## CuAl3P2Se2 (space group P-4m2)
r2SCAN+rVV10 results
atomic volume: 20.9 Å3/atom

## Mg2Nb3Si3 (space group P63/mcm)
PBE results
atomic volume: 16.4 Å3/atom